[DFT-r2SCAN] ordered In0.5Ga0.5N (Cm, No. 8): Hill shear modulus = 77.71 GPa, Young's modulus E in the Hill approximation = 201.0 GPa, highest zone-center phonon frequency of the computed cell = 651.9 cm^-1, mixing enthalpy with respect to P63mc InN and P63mc GaN = 59.58 meV per atom, polycrystalline Poisson's ratio ν (Hill average) = 0.293, HV (empirical estimate) = 11.73 GPa
[DFT-HSE06] Y4Pt3Pd (P4/mmm): mean density of states in a window of roughly ±0.2 eV centred on EF = 0.477 states/eV per atom, Hill shear modulus = 37.29 GPa, Young's modulus E in the Hill approximation = 100.6 GPa, elastic stiffness coefficient c11 = 159.9 GPa, elastic stiffness coefficient c12 = 88.11 GPa, elastic stiffness coefficient c13 = 88.14 GPa
[BEEF-vdW] HgAu2Pt (Cmm2, No. 35): mean density of states in a window of roughly ±0.4 eV centred on EF = 0.345 states/eV per atom
[MS-B86bl] CdAlSiN3 (P21): V/N = 11.5 Å^3/atom